Computed values

According to harmonic transition-state theory on RPBE//rev-vdW-DF2, the reaction Ru(Me-amd)2(CO)2* → Ru(Me-amd)(CO)2* + Me-amd* on Ru(0001) precovered with 1.9 Me-amd per nm² (1.59 nm² cell, Me-amd: N,N'-dimethylacetamidinate) (remark: may be too fast, as any rise to the separated fragments isn't counted; the reactant is unbound in this method, so this means little) has a log10 of the forward rate constant in s⁻¹ at 200 °C of 8.7, a log10 of the forward rate constant in s⁻¹ at 300 °C of 9.7 and a log10 of the forward rate constant in s⁻¹ at 400 °C of 10.4. At the harmonic transition-state theory on r2SCAN+rVV10//rev-vdW-DF2 level, the dissociation of adsorbed cyclo[CH(O)CHCHCHCH] into adsorbed Cp and O on Rh(100) (remark: the same calculation in rev-vdW-DF2 missed its lab check on barriers) shows a log10 of the forward rate constant in s⁻¹ at 200 °C of 5.8, a log10 of the forward rate constant in s⁻¹ at 300 °C of 7.1, a log10 of the forward rate constant in s⁻¹ at 400 °C of 8.1 and a base-10 logarithm of the per-site reverse rate constant in s⁻¹ at 300 °C and unit coverages of -2.4.